SOGGA predicts that tetragonal Mg$_3$Sc$_2$Ru (space group P4/mmm, #123) has a mean density of states in a window of roughly ±0.4 eV centred on E$_F$ of 0.464 states/eV per atom.
GGA-PBEsol predicts that cubic MgPtCuIn(110) surface (space group F$\bar{4}$3m, #216) (d$_{slab}$ = 4.5 Å) has a mean density of states in a window of roughly ±0.2 eV centred on E$_F$ of 0.518 states/eV per atom.
WC gives a Fe substitutional on Al in cubic NiCuAl$_2$ (space group Fm$\bar{3}$m, #225) (substitution level 1/16) a mean density of states in a window of roughly ±0.4 eV centred on E$_F$ of 0.314 states/eV per atom, a spin polarisation of the electronic states near the Fermi level of -12.09 %, a total spin magnetic moment of the cell of 3.012 μB and a highest spin magnetic moment among all atomic sites of 2.588 μB.
r²SCAN predicts that monoclinic Ca$_2$Mg$_{25}$Sc$_{18}$Ru$_9$ (space group Cm, #8) (near configuration) has a d$_{min}$(Ca–Ca) of 3.352 angstrom.